Calculated properties

Task: estimate the TASK result for an O interstitial near the SiO$_{2}$/GaN(1$\bar{1}$00) interface (0.6 Å into the amorphous SiO2 from interface 1, bonded to 2 Si at charge 0) (remark: one site in one model; shallow levels aren't counted; the defect moves or rebonds away from this site).
Answer: stable charge state across the GaN band gap 0.00 e

Task: estimate the harmonic transition-state theory on rev-vdW-DF2 result for CH$_{3}$C* → CH$_{2}$C* + H*, Al/Cu-terminated θ-CuAl$_{2}$(101) (remark: this method missed its lab check on barriers; the surface itself rearranges).
Answer: log₁₀(k_−1/s⁻¹), reverse step, per site with θ = 1 for each reacting adsorbate, T = 300 °C 5.1

Q: What does RPBE on rescaled rev-vdW-DF2 geometries give for outward F diffusion at ZrSi$_{2}$(021) (Si-terminated) (axes c < a < b, 9.8×10¹⁴ F atoms/cm² adlayer (6 per cell), weakest-bound atom, others on the surface, most stable site 2.58–5.16 Å deep → most stable site ≤ 2.58 Å deep) (remark: not checked against measurements; a lower minimum on the inner side makes the barrier from there higher; the saddle leads to a state with another adatom moved)?
A: The overall energy barrier without zero-point correction is 0.61 eV.

Task: estimate the DLPNO-CCSD(T)/CBS//B3LYP-D4 plus ωB97M-V/SMD solvation result for the aqueous cleavage of the In-P bond of In(OH)2(H2O)-PH2 (a cluster model of InP) by water (3 further explicit waters, in pure water, hydrolysis) (remark: this method missed its lab check; no saddle was found, so a constrained structure stands in for it; includes the metal's uptake of water; the metal may hold too few waters).
Answer: G(TS2) − G(separated reactants) for the In–P bond-breaking step at 25 °C 37.4 kJ mol⁻¹

Q: What does G0W0@ωB97X-D3(BJ)//ωB97X-D3(BJ) give for gaseous IrHCl2 (name: dichlorohydridoiridium) (remark: not checked against measurements)?
A: The E$_{B}$ of occupied level 1 (numbered from the HOMO, degenerate levels grouped) is 9.5 eV, the E$_{B}$ of occupied level 2 (numbered from the HOMO, degenerate levels grouped) is 10.1 eV, the E$_{B}$ of occupied level 3 (numbered from the HOMO, degenerate levels grouped) is 10.2 eV, the E$_{B}$ of occupied level 4 (numbered from the HOMO, degenerate levels grouped) is 10.3 eV, the E$_{B}$ of occupied level 5 (numbered from the HOMO, degenerate levels grouped) is 10.4 eV and the E$_{B}$ of occupied level 6 (numbered from the HOMO, degenerate levels grouped) is 11.1 eV.

Task: estimate the r2SCAN result for a phosphorus interstitial in orthorhombic IrSi (Pnma) (P on the Si site with the host atom pushed off it, p(PH$_{3}$) = p(H$_{2}$) = 1 bar, assuming no compound formation) (remark: not checked against measurements; the lowest interstitial has a host atom off its site, which may take a high barrier to reach; in the undisturbed crystal it would dissolve less, bind to vacancies more strongly and perhaps move faster).
Answer: log₁₀ c$_{eq}$ (dissolved P atoms per host atom, T = 100 °C) -25.2, log₁₀ c$_{eq}$ (dissolved P atoms per host atom, T = 400 °C) -13.6 and log₁₀ c$_{eq}$ (dissolved P atoms per host atom, T = 800 °C) -8.0

Q: What does r2SCAN on HSE06 geometries give for N on O's site next to Y on Ge's site in alpha-quartz GeO2 (P3121) (charge 0, spin 1, about C1 symmetry, nucleus: O with 2 Ge at 1.73 to 1.74 Å, 2.78 Å from the atom with the most spin) (remark: in a test radical the isotropic part was over 25% off the all-electron value)?
A: The ¹⁷O isotropic hyperfine coupling constant is -4.92 MHz and the anisotropic ¹⁷O hyperfine coupling constant b (A∥ = a + 2b) is -1.48 MHz.

Q: What does r2SCAN on HSE06 geometries give for a hydrogen interstitial adjacent to a beryllium-for-silicon substitution in 4H-SiC (P6$_{3}$mc) (4H polytype, charge 0, spin 1/2, on the quasi-cubic site of Si, about C1 symmetry, nucleus: H with 1 C at 1.08 Å, part of the defect, 2.45 Å from the atom with the most spin)?
A: The isotropic ¹H HFCC a$_{iso}$ is 0.09 MHz, the T(¹H) (A∥ = A$_{iso}$ + 2T) is 1.60 MHz and the Voronoi spin population of the atom is 0.003 electrons.